First-principles data

* Pb2TmSbO6 (space group R-3), holes: r2SCAN with spin–orbit coupling Seebeck coefficient at 600 K (doping 1e+18 per cm³) 731 μV/K, Seebeck coefficient at 600 K (doping 1e+19 per cm³) 533 μV/K, Seebeck coefficient at 600 K (doping 1e+20 per cm³) 337 μV/K, Seebeck coefficient at 600 K (doping 1e+21 per cm³) 155 μV/K
* orthorhombic HfPtSi (space group Pnma), mobile electrons: r2SCAN with spin–orbit coupling (remark: The undoped crystal's own electrons and holes change the coefficient by 10 μV/K or more up to 10²⁰ per cm³ at 300 K, up to 10²⁰ at 600 K and up to 10²¹ at 900 K, and the second set's often at heavier doping and lower temperature too. Those values hang on the overlap, and on giving electrons and holes the same relaxation time. HSE06 gives these bands no gap) Seebeck coefficient at 600 K (doping 1e+18 per cm³) -8 μV/K, Seebeck coefficient at 600 K (doping 1e+19 per cm³) -10 μV/K, Seebeck coefficient at 600 K (doping 1e+20 per cm³) -26 μV/K, Seebeck coefficient at 600 K (doping 1e+21 per cm³) -55 μV/K
* orthorhombic HfPdSi (space group Pnma), mobile electrons: HSE06 with spin–orbit coupling Seebeck coefficient at 600 K (doping 1e+18 per cm³) -2 μV/K, Seebeck coefficient at 600 K (doping 1e+19 per cm³) -3 μV/K, Seebeck coefficient at 600 K (doping 1e+20 per cm³) -21 μV/K, Seebeck coefficient at 600 K (doping 1e+21 per cm³) -45 μV/K
* laurionite-type strontium hydroxide iodide, p-type transport: HSE06 with spin–orbit coupling Seebeck coefficient at 600 K (doping 1e+18 per cm³) 734 μV/K, Seebeck coefficient at 600 K (doping 1e+19 per cm³) 536 μV/K, Seebeck coefficient at 600 K (doping 1e+20 per cm³) 338 μV/K, Seebeck coefficient at 600 K (doping 1e+21 per cm³) 143 μV/K
* orthorhombic K3NO4 (potassium orthonitrate) (space group Pnma), mobile electrons: HSE06 with spin–orbit coupling Seebeck coefficient at 600 K (doping 1e+18 per cm³) -510 μV/K, Seebeck coefficient at 600 K (doping 1e+19 per cm³) -314 μV/K, Seebeck coefficient at 600 K (doping 1e+20 per cm³) -136 μV/K
* BaY2Si3O10 (space group P21/m), holes: HSE06 with spin–orbit coupling (remark: The holes are so heavy that they may hop rather than move in bands, which the calculation assumes) Seebeck coefficient at 600 K (doping 1e+18 per cm³) 783 μV/K, Seebeck coefficient at 600 K (doping 1e+19 per cm³) 585 μV/K, Seebeck coefficient at 600 K (doping 1e+20 per cm³) 386 μV/K, Seebeck coefficient at 600 K (doping 1e+21 per cm³) 189 μV/K
* orthorhombic HgCd2Te2Se (space group Cmc21), p-type transport: HSE06 with spin–orbit coupling Seebeck coefficient at 600 K (doping 1e+18 per cm³) 568 μV/K, Seebeck coefficient at 600 K (doping 1e+19 per cm³) 372 μV/K, Seebeck coefficient at 600 K (doping 1e+20 per cm³) 188 μV/K, Seebeck coefficient at 600 K (doping 1e+21 per cm³) 57 μV/K
* rhombohedral Sr3YRhO6 (space group R-3c), p-type transport: r2SCAN with spin–orbit coupling (remark: The holes are so heavy that they may hop rather than move in bands, which the calculation assumes) Seebeck coefficient at 600 K (doping 1e+18 per cm³) 815 μV/K, Seebeck coefficient at 600 K (doping 1e+19 per cm³) 616 μV/K, Seebeck coefficient at 600 K (doping 1e+20 per cm³) 418 μV/K, Seebeck coefficient at 600 K (doping 1e+21 per cm³) 218 μV/K
* tetragonal Cu3PO4 (cuprous phosphate) (space group I-42m), p-type transport: r2SCAN with spin–orbit coupling (remark: The undoped crystal's own electrons and holes change the coefficient by 10 μV/K or more up to 10²¹ per cm³ at 300 K, up to 10²¹ at 600 K and up to 10²¹ at 900 K, and the second set's often at heavier doping and lower temperature too. Those values, of which some even have their sign reversed, hang on the overlap, and on giving electrons and holes the same relaxation time. r2SCAN can close a real gap. HSE06 gives these bands a gap of 1.26 eV) Seebeck coefficient at 600 K (doping 1e+18 per cm³) -28 μV/K, Seebeck coefficient at 600 K (doping 1e+19 per cm³) -28 μV/K, Seebeck coefficient at 600 K (doping 1e+20 per cm³) -23 μV/K, Seebeck coefficient at 600 K (doping 1e+21 per cm³) 16 μV/K
* Zn2HfO4 (space group C2/m), electrons: HSE06 with spin–orbit coupling Seebeck coefficient at 600 K (doping 1e+18 per cm³) -458 μV/K, Seebeck coefficient at 600 K (doping 1e+19 per cm³) -264 μV/K, Seebeck coefficient at 600 K (doping 1e+20 per cm³) -100 μV/K
* triclinic LuWO4Cl (space group P-1), mobile electrons: HSE06 with spin–orbit coupling Seebeck coefficient at 600 K (doping 1e+18 per cm³) -659 μV/K, Seebeck coefficient at 600 K (doping 1e+19 per cm³) -461 μV/K, Seebeck coefficient at 600 K (doping 1e+20 per cm³) -268 μV/K, Seebeck coefficient at 600 K (doping 1e+21 per cm³) -111 μV/K
* baylissite (K2Mg(CO3)2·4H2O), mobile electrons: HSE06 with spin–orbit coupling Seebeck coefficient at 600 K (doping 1e+18 per cm³) -517 μV/K, Seebeck coefficient at 600 K (doping 1e+19 per cm³) -321 μV/K, Seebeck coefficient at 600 K (doping 1e+20 per cm³) -142 μV/K
* hexagonal LaInO3 (lanthanum indium oxide) (space group P63/mmc), p-type transport: r2SCAN with spin–orbit coupling Seebeck coefficient at 600 K (doping 1e+18 per cm³) 874 μV/K, Seebeck coefficient at 600 K (doping 1e+19 per cm³) 675 μV/K, Seebeck coefficient at 600 K (doping 1e+20 per cm³) 477 μV/K, Seebeck coefficient at 600 K (doping 1e+21 per cm³) 278 μV/K
* orthorhombic NaB3H8 (sodium octahydridotriborate) (space group Pmn21), p-type transport: r2SCAN with spin–orbit coupling Seebeck coefficient at 600 K (doping 1e+18 per cm³) 770 μV/K, Seebeck coefficient at 600 K (doping 1e+19 per cm³) 571 μV/K, Seebeck coefficient at 600 K (doping 1e+20 per cm³) 373 μV/K, Seebeck coefficient at 600 K (doping 1e+21 per cm³) 180 μV/K
* hexagonal YAgSi (space group P-62m), mobile electrons: r2SCAN with spin–orbit coupling (remark: The undoped crystal's own electrons and holes change the coefficient by 10 μV/K or more up to 10²⁰ per cm³ at 300 K, up to 10²¹ at 600 K and up to 10²¹ at 900 K, and the second set's often at heavier doping and lower temperature too. Those values hang on the overlap, and on giving electrons and holes the same relaxation time. r2SCAN can close a real gap. HSE06 gives these bands no gap) Seebeck coefficient at 600 K (doping 1e+18 per cm³) -15 μV/K, Seebeck coefficient at 600 K (doping 1e+19 per cm³) -15 μV/K, Seebeck coefficient at 600 K (doping 1e+20 per cm³) -20 μV/K, Seebeck coefficient at 600 K (doping 1e+21 per cm³) -31 μV/K
* wollastonite (monocalcium silicate) (space group P-1), mobile electrons: r2SCAN with spin–orbit coupling Seebeck coefficient at 600 K (doping 1e+18 per cm³) -494 μV/K, Seebeck coefficient at 600 K (doping 1e+19 per cm³) -298 μV/K, Seebeck coefficient at 600 K (doping 1e+20 per cm³) -124 μV/K
* tetragonal Sr4SnS5 (space group I4), p-type transport: HSE06 with spin–orbit coupling Seebeck coefficient at 600 K (doping 1e+18 per cm³) 671 μV/K, Seebeck coefficient at 600 K (doping 1e+19 per cm³) 473 μV/K, Seebeck coefficient at 600 K (doping 1e+20 per cm³) 273 μV/K, Seebeck coefficient at 600 K (doping 1e+21 per cm³) 61 μV/K
* BaSrInNbO6 (space group F-43m), electrons: HSE06 with spin–orbit coupling Seebeck coefficient at 600 K (doping 1e+18 per cm³) -828 μV/K, Seebeck coefficient at 600 K (doping 1e+19 per cm³) -630 μV/K, Seebeck coefficient at 600 K (doping 1e+20 per cm³) -431 μV/K, Seebeck coefficient at 600 K (doping 1e+21 per cm³) -234 μV/K
* orthorhombic SrZn2O3 (space group Immm), mobile electrons: HSE06 with spin–orbit coupling Seebeck coefficient at 600 K (doping 1e+18 per cm³) -433 μV/K, Seebeck coefficient at 600 K (doping 1e+19 per cm³) -240 μV/K, Seebeck coefficient at 600 K (doping 1e+20 per cm³) -85 μV/K
* hexagonal magnesium boronitride, mobile electrons: r2SCAN with spin–orbit coupling Seebeck coefficient at 600 K (doping 1e+18 per cm³) -456 μV/K, Seebeck coefficient at 600 K (doping 1e+19 per cm³) -262 μV/K, Seebeck coefficient at 600 K (doping 1e+20 per cm³) -92 μV/K
* Ba2YInS5 (space group Cmc21), holes: r2SCAN with spin–orbit coupling Seebeck coefficient at 600 K (doping 1e+18 per cm³) 670 μV/K, Seebeck coefficient at 600 K (doping 1e+19 per cm³) 472 μV/K, Seebeck coefficient at 600 K (doping 1e+20 per cm³) 282 μV/K, Seebeck coefficient at 600 K (doping 1e+21 per cm³) 128 μV/K
* shandite Co3InSnS2, mobile electrons: HSE06 with spin–orbit coupling Seebeck coefficient at 600 K (doping 1e+18 per cm³) -117 μV/K, Seebeck coefficient at 600 K (doping 1e+19 per cm³) -596 μV/K, Seebeck coefficient at 600 K (doping 1e+20 per cm³) -416 μV/K, Seebeck coefficient at 600 K (doping 1e+21 per cm³) -222 μV/K
* orthorhombic DyAsS (space group Pnma), mobile electrons: DFT-HSE06 Seebeck coefficient at 600 K (doping 1e+18 per cm³) -73 μV/K, Seebeck coefficient at 600 K (doping 1e+19 per cm³) -117 μV/K, Seebeck coefficient at 600 K (doping 1e+20 per cm³) -120 μV/K, Seebeck coefficient at 600 K (doping 1e+21 per cm³) -44 μV/K
* CdZn4Se4S (space group Imm2), holes: r2SCAN with spin–orbit coupling Seebeck coefficient at 600 K (doping 1e+18 per cm³) 613 μV/K, Seebeck coefficient at 600 K (doping 1e+19 per cm³) 416 μV/K, Seebeck coefficient at 600 K (doping 1e+20 per cm³) 230 μV/K, Seebeck coefficient at 600 K (doping 1e+21 per cm³) 95 μV/K